Q: What does r²SCAN+rVV10 give for a film of aluminum(100) on SrN2O6(100) (remark: this method failed a lab check: work of separation)?
A: The work of separation per unit area is 4.86 J/m^2.

Task: estimate the r²SCAN+rVV10 result for a film of ruthenium(10-11) on rhombohedral gallium oxide (01-12) (remark: this method failed a lab check: work of separation).
Answer: work of separation per unit area 2.17 J/m^2

Q: What does r²SCAN+rVV10 give for a film of tungsten diphosphide (010) on Cu2CdSiTe4(001) (remark: this method failed a lab check: work of separation)?
A: The work of separation per unit area is 0.572 J/m^2.

Q: What does r²SCAN+rVV10 give for Pm-3m ScRh3(100) on Pnnm FeAs2(101), fit 2?
A: The minimum distance across the interface d_min is 2.28 Å and the interface dipole Δ is 0.346 eV.

Q: What does r²SCAN+rVV10 with HSE06 band edges give for Ba2ZnSb2(110) on copper gallium diselenide (101)?
A: The valence band offset of Ba2ZnSb2 with respect to CuGaSe2 is 1.45 eV and the conduction band offset of Ba2ZnSb2 with respect to CuGaSe2 is 0.699 eV.

Q: What does r²SCAN+rVV10 with HSE06 band edges give for WTe2 on Mo0.25W0.75Se2?
A: The conduction band offset of WTe2 with respect to Mo0.25W0.75Se2 is 0.00760 eV.

Task: estimate the r²SCAN+rVV10 with HSE06 band edges result for RbNdSe2(0001) on CuBS2(103) (remark: 4f levels left out).
Answer: valence band offset of RbNdSe2 with respect to CuBS2 2.10 eV and conduction band offset of RbNdSe2 with respect to CuBS2 1.87 eV

Q: What does r²SCAN+rVV10 give for a film of platinum ditelluride (0001) on Ag2BaSnS4(010) (remark: this method failed a lab check: work of separation)?
A: The work of separation per unit area is 0.299 J/m^2.

Q: What does r²SCAN+rVV10 with HSE06 band edges give for P-3m1 MgCl2(0001) on C2/m SrBi2O4(100)?
A: The valence band offset of MgCl2 with respect to SrBi2O4 is -3.58 eV and the conduction band offset of MgCl2 with respect to SrBi2O4 is -0.115 eV.

Task: estimate the HSE06 + spin-orbit coupling result for the junction between GaAsSb (87.5% Sb) and Al0.25Ga0.75As0.3125Sb0.6875, pseudomorphic on InAs0.09375P0.90625(001).
Answer: valence band offset of GaAs0.125Sb0.875 with respect to Al0.25Ga0.75As0.3125Sb0.6875 0.278 eV and calculated band gap E_g of GaAs0.125Sb0.875 0.646 eV

Task: estimate the r²SCAN with hybrid band edges result for a film of a-Y0.6La0.4O1.5 on gallium nitride (remark: a learned potential made the glass).
Answer: valence band offset of GaN with respect to Y0.6La0.4O1.5 0.632 eV

Q: What does r²SCAN+rVV10 give for Au(111) on TiO2(001) (brookite structure) (remark: this method failed a lab check: a work of adhesion's change between two substrates)?
A: The interface separation energy is 0.690 J/m^2, the work of adhesion (capped at twice the metal surface energy) is 0.689 J/m^2 and the contact angle is 116 degrees.
Experiment gives Au on TiO2 a work of adhesion of 0.54 J/m² ((110) face, solid metal particles, ultrahigh vacuum, GISAXS particle shape).

Task: estimate the r²SCAN+rVV10 result for a film of titanium nitride (100) on SrZn2P2(0001) (remark: this method failed a lab check: work of separation).
Answer: work of separation per unit area 0.825 J/m^2

Task: estimate the r²SCAN+rVV10 with HSE06 band edges result for InSiTe3(0001) on calcium sulfate (100).
Answer: valence band offset of InSiTe3 with respect to CaSO4 3.45 eV and conduction band offset of InSiTe3 with respect to CaSO4 -3.90 eV

Q: What does r²SCAN+rVV10 give for indium(101) on gallium oxide (010) (β-gallia type)?
A: The film–substrate separation is 2.13 Å.

Q: What does r²SCAN+rVV10 give for a film of cadmium diphosphide (100) on strontium orthovanadate (01-12)?
A: The work of separation per unit area is 0.763 J/m^2, the minimum distance across the interface d_min is 2.21 Å and the interface dipole Δ is 1.01 eV.